* FeCoSi2 (space group P21), (100) surface, 4.4 Å film: LDA E_vac − E_F 4.7 eV